Simulation summary

Ru(10-11): cyclo[C(CHC)CHCHCHCHCH]* → cyclo[C(CHC)CHCCHCHCH]* + H* by harmonic transition-state theory on RPBE//rev-vdW-DF2 → log10 of the forward rate constant in s⁻¹ (200 °C) 4.3, log10 of the forward rate constant in s⁻¹ (300 °C) 5.8, log10 of the forward rate constant in s⁻¹ (400 °C) 6.9, log10 of the backward rate constant in s⁻¹ (300 °C, per site at unit coverages) 7.8
the reaction OH* → H* + O* on Mo/Si-terminated tetragonal MoSi2(110) by harmonic transition-state theory on optB88-vdW//rev-vdW-DF2 (remark: the same calculation in rev-vdW-DF2 missed its lab check on barriers) → log10 of the forward rate constant in s⁻¹ (200 °C) 6.4, log10 of the forward rate constant in s⁻¹ (300 °C) 7.6, log10 of the forward rate constant in s⁻¹ (400 °C) 8.4, log10 of the backward rate constant in s⁻¹ (300 °C, per site at unit coverages) 2.2
reaction SiN(CH3)2* → N(CH3)2* + Si* on Si/Ti-terminated C54-TiSi2(131) (axes a < b < c) by harmonic transition-state theory on rev-vdW-DF2 (remark: this method missed its lab check on barriers) → log10 of the forward rate constant in s⁻¹ (200 °C) 10.2, log10 of the forward rate constant in s⁻¹ (300 °C) 10.8, log10 of the forward rate constant in s⁻¹ (400 °C) 11.2, log10 of the backward rate constant in s⁻¹ (300 °C, per site at unit coverages) 9.7
the reaction CH2CHCHCH2* + O* → CH2CHCCH2* + OH* on Rh(111) by harmonic transition-state theory on RPBE//rev-vdW-DF2 → log10 of the forward rate constant in s⁻¹ (200 °C, per site at unit coverages) -1.8, log10 of the forward rate constant in s⁻¹ (300 °C, per site at unit coverages) 0.8, log10 of the forward rate constant in s⁻¹ (400 °C, per site at unit coverages) 2.6, log10 of the backward rate constant in s⁻¹ (300 °C, per site at unit coverages) 3.5
dissociation of adsorbed (CH3)2NNH2 into adsorbed CH3N(CH2)NH2 and H on Ir(111) by harmonic transition-state theory on optB88-vdW//rev-vdW-DF2 (remark: the same calculation in rev-vdW-DF2 missed its lab check on barriers) → log10 of the forward rate constant in s⁻¹ (200 °C) 6.3, log10 of the forward rate constant in s⁻¹ (300 °C) 7.6, log10 of the forward rate constant in s⁻¹ (400 °C) 8.4, log10 of the backward rate constant in s⁻¹ (300 °C, per site at unit coverages) 4.0, log10 of the reaction probability per collision from the gas (300 °C) 0.0
the reaction CH2C(C)O* + O* → CHC(C)O* + OH* on Mo(111) by harmonic transition-state theory on r²SCAN+rVV10//rev-vdW-DF2 (remark: the same calculation in rev-vdW-DF2 missed its lab check on barriers; the barrier may be too low, as DFT didn't follow the whole path) → log10 of the forward rate constant in s⁻¹ (200 °C, per site at unit coverages) 0.3, log10 of the forward rate constant in s⁻¹ (300 °C, per site at unit coverages) 2.5, log10 of the forward rate constant in s⁻¹ (400 °C, per site at unit coverages) 4.0, log10 of the backward rate constant in s⁻¹ (300 °C, per site at unit coverages) 5.7
elementary step AlHI2* → AlHI* + I* at the Al/Ni-terminated (110) surface of NiAl by harmonic transition-state theory on optB88-vdW//rev-vdW-DF2 (remark: the same calculation in rev-vdW-DF2 missed its lab check on barriers) → log10 of the forward rate constant in s⁻¹ (200 °C) 11.0, log10 of the forward rate constant in s⁻¹ (300 °C) 11.3, log10 of the forward rate constant in s⁻¹ (400 °C) 11.4, log10 of the backward rate constant in s⁻¹ (300 °C, per site at unit coverages) 11.2, log10 of the reaction probability per collision from the gas (300 °C) 0.0
the reaction cyclo[C(CH3)(SiCl)CHCHCHCH]* → cyclo[C(CH3)(Si)CHCHCHCH]* + Cl* on Si-terminated PtSi(011) (axes b < a < c) by harmonic transition-state theory on RPBE//rev-vdW-DF2 (remark: the surface itself rearranges) → log10 of the forward rate constant in s⁻¹ (200 °C) 9.0, log10 of the forward rate constant in s⁻¹ (300 °C) 9.7, log10 of the forward rate constant in s⁻¹ (400 °C) 10.1
the reaction Ni(CH2CHCH2)(Cp)* → Ni(Cp)* + CH2CHCH2* on Ni/Si-terminated NiSi(111) by harmonic transition-state theory on r²SCAN+rVV10//rev-vdW-DF2 (remark: the same calculation in rev-vdW-DF2 missed its lab check on barriers) → log10 of the forward rate constant in s⁻¹ (200 °C) 8.6, log10 of the forward rate constant in s⁻¹ (300 °C) 9.5, log10 of the forward rate constant in s⁻¹ (400 °C) 10.2, log10 of the backward rate constant in s⁻¹ (300 °C, per site at unit coverages) -15.5, log10 of the reaction probability per collision from the gas (300 °C) 0.0
NH3* + O* → NH2* + OH* on the N-terminated ε-TaN(10-11) surface by harmonic transition-state theory on RPBE//rev-vdW-DF2 → log10 of the forward rate constant in s⁻¹ (200 °C, per site at unit coverages) 3.0, log10 of the forward rate constant in s⁻¹ (300 °C, per site at unit coverages) 4.6, log10 of the forward rate constant in s⁻¹ (400 °C, per site at unit coverages) 5.7, log10 of the backward rate constant in s⁻¹ (300 °C, per site at unit coverages) 5.6
dissociation of CCCC* into CCC* and C* on Si-terminated RhSi(011) (MnP structure, lattice parameters b < a < c) by harmonic transition-state theory on rev-vdW-DF2 (remark: this method missed its lab check on barriers) → log10 of the forward rate constant in s⁻¹ (200 °C) -9.4, log10 of the forward rate constant in s⁻¹ (300 °C) -5.6, log10 of the forward rate constant in s⁻¹ (400 °C) -2.9, log10 of the backward rate constant in s⁻¹ (300 °C, per site at unit coverages) 5.3
the reaction Ru(PF3)* → Ru* + PF3* on Ru/Si-terminated CsCl-type RuSi(110) by harmonic transition-state theory on optB88-vdW//rev-vdW-DF2 (remark: the same calculation in rev-vdW-DF2 missed its lab check on barriers; the saddle has no imaginary mode on a rigid slab; the surface itself rearranges; an earlier saddle may be higher) → log10 of the forward rate constant in s⁻¹ (200 °C) 2.2, log10 of the forward rate constant in s⁻¹ (300 °C) 3.9, log10 of the forward rate constant in s⁻¹ (400 °C) 5.1, log10 of the backward rate constant in s⁻¹ (300 °C, per site at unit coverages) 5.2
C2H4* → 2 CH2* on Al/Rh-terminated RhAl(110) by harmonic transition-state theory on rev-vdW-DF2 (remark: this method missed its lab check on barriers) → log10 of the forward rate constant in s⁻¹ (200 °C) -6.7, log10 of the forward rate constant in s⁻¹ (300 °C) -3.3, log10 of the forward rate constant in s⁻¹ (400 °C) -1.0, log10 of the backward rate constant in s⁻¹ (300 °C, per site at unit coverages) 7.4, log10 of the reaction probability per collision from the gas (300 °C) -10.3
reaction Co(Me-amd)* + H* → Co* + HMe-amd* on Al/Co-terminated CoAl(110), HMe-amd: N,N'-dimethylacetamidine, Me-amd: N,N'-dimethylacetamidinate by harmonic transition-state theory on r²SCAN+rVV10//rev-vdW-DF2 (remark: the same calculation in rev-vdW-DF2 missed its lab check on barriers; the energy of spin polarization is rev-vdW-DF2's; the program warned about an electronic state; may be too high, as its change with spin is borrowed; the slab's lower magnetic state isn't used) → log10 of the forward rate constant in s⁻¹ (200 °C, per site at unit coverages) -5.0, log10 of the forward rate constant in s⁻¹ (300 °C, per site at unit coverages) -1.7, log10 of the forward rate constant in s⁻¹ (400 °C, per site at unit coverages) 0.6, log10 of the backward rate constant in s⁻¹ (300 °C, per site at unit coverages) 5.1
dissociation of adsorbed Al(CH3CH(CH2)CH3)2Cl into adsorbed Al(CH3CH(CH2)CH3)Cl and CH3CH(CH2)CH3 on Al-terminated RuAl(100) by harmonic transition-state theory on rev-vdW-DF2 (remark: this method missed its lab check on barriers) → log10 of the forward rate constant in s⁻¹ (200 °C) 4.3, log10 of the forward rate constant in s⁻¹ (300 °C) 5.8, log10 of the forward rate constant in s⁻¹ (400 °C) 6.9, log10 of the backward rate constant in s⁻¹ (300 °C, per site at unit coverages) 7.7, log10 of the reaction probability per collision from the gas (300 °C) 0.0
reaction acac* + HI* → Hacac* + I* on Co(0001), Hacac: acetylacetone (enol), acac: acetylacetonate by harmonic transition-state theory on RPBE//rev-vdW-DF2 (remark: no saddle, as the path falls straight to the products) → log10 of the forward rate constant in s⁻¹ (200 °C, per site at unit coverages) 9.7, log10 of the forward rate constant in s⁻¹ (300 °C, per site at unit coverages) 10.2, log10 of the forward rate constant in s⁻¹ (400 °C, per site at unit coverages) 10.5, log10 of the backward rate constant in s⁻¹ (300 °C, per site at unit coverages) -0.5
elementary step NH3* → NH2* + H* on the Al-terminated (110) surface of γ-TiAl by harmonic transition-state theory on r²SCAN+rVV10//rev-vdW-DF2 (remark: the same calculation in rev-vdW-DF2 missed its lab check on barriers; the slab's lower magnetic state isn't used) → log10 of the forward rate constant in s⁻¹ (200 °C) 3.4, log10 of the forward rate constant in s⁻¹ (300 °C) 4.9, log10 of the forward rate constant in s⁻¹ (400 °C) 6.0, log10 of the backward rate constant in s⁻¹ (300 °C, per site at unit coverages) -1.0, log10 of the reaction probability per collision from the gas (300 °C) -2.1
reaction Hf(N(CH3)2)(NH)* → Hf(HN(CH3)2)N* on Hf/N-terminated HfN(100) by harmonic transition-state theory on RPBE//rev-vdW-DF2 (remark: the program warned about an electronic state) → log10 of the forward rate constant in s⁻¹ (200 °C) -2.2, log10 of the forward rate constant in s⁻¹ (300 °C) 0.7, log10 of the forward rate constant in s⁻¹ (400 °C) 2.6, log10 of the backward rate constant in s⁻¹ (300 °C) 8.9
the reaction TaI* → Ta* + I* on Al-terminated Al3Ta(110) by harmonic transition-state theory on RPBE//rev-vdW-DF2 → log10 of the forward rate constant in s⁻¹ (200 °C) 3.6, log10 of the forward rate constant in s⁻¹ (300 °C) 5.1, log10 of the forward rate constant in s⁻¹ (400 °C) 6.2, log10 of the backward rate constant in s⁻¹ (300 °C, per site at unit coverages) 10.6
reaction Cu(hfac)2* → Cu(CF3C(O)CC(CF3)O)(hfac)* + H* on Al-terminated θ-CuAl2(001) precovered with 15.9 Al per nm², 1.83 nm² cell, hfac: hexafluoroacetylacetonate by harmonic transition-state theory on r²SCAN+rVV10//rev-vdW-DF2 (remark: the same calculation in rev-vdW-DF2 missed its lab check on clean surfaces' barriers; it may split as it lands; only an estimate, as no saddle converged; may be too fast, as any rise to the separated fragments isn't counted) → log10 of the forward rate constant in s⁻¹ (200 °C) -10.5, log10 of the forward rate constant in s⁻¹ (300 °C) -6.3, log10 of the forward rate constant in s⁻¹ (400 °C) -3.4
loss of one F atom from adsorbed SiF2N(CH3)2 to the surface, forming SiFN(CH3)2* and F*, on Si-terminated Mo3Si(110) by harmonic transition-state theory on RPBE//rev-vdW-DF2 → log10 of the forward rate constant in s⁻¹ (200 °C) 3.8, log10 of the forward rate constant in s⁻¹ (300 °C) 5.4, log10 of the forward rate constant in s⁻¹ (400 °C) 6.5, log10 of the backward rate constant in s⁻¹ (300 °C, per site at unit coverages) 8.6
Sc(C2H5)Cl2 + H → ScCl2 + C2H6 reaction with all species adsorbed on Al/Sc-terminated Al3Sc(111) by harmonic transition-state theory on optB88-vdW//rev-vdW-DF2 (remark: the same calculation in rev-vdW-DF2 missed its lab check on barriers) → log10 of the forward rate constant in s⁻¹ (200 °C, per site at unit coverages) -0.2, log10 of the forward rate constant in s⁻¹ (300 °C, per site at unit coverages) 2.2, log10 of the forward rate constant in s⁻¹ (400 °C, per site at unit coverages) 4.0, log10 of the backward rate constant in s⁻¹ (300 °C, per site at unit coverages) 2.4
conversion of adsorbed CH3C(O)CHC(O)CH2O and adsorbed oxygen into adsorbed CH3C(O)CHC(O)CHO and adsorbed OH on Cu(111) by harmonic transition-state theory on rev-vdW-DF2 (remark: this method missed its lab check on barriers) → log10 of the forward rate constant in s⁻¹ (200 °C, per site at unit coverages) 6.6, log10 of the forward rate constant in s⁻¹ (300 °C, per site at unit coverages) 7.7, log10 of the forward rate constant in s⁻¹ (400 °C, per site at unit coverages) 8.5, log10 of the backward rate constant in s⁻¹ (300 °C, per site at unit coverages) 5.2
reaction SiHCl* → SiCl* + H* on Si-terminated ZrSi2(021) (axes c < a < b) by harmonic transition-state theory on optB88-vdW//rev-vdW-DF2 (remark: the same calculation in rev-vdW-DF2 missed its lab check on barriers; the barrier may be too low, as DFT didn't follow the whole path) → log10 of the forward rate constant in s⁻¹ (200 °C) 10.7, log10 of the forward rate constant in s⁻¹ (300 °C) 11.1, log10 of the forward rate constant in s⁻¹ (400 °C) 11.3, log10 of the backward rate constant in s⁻¹ (300 °C, per site at unit coverages) 6.4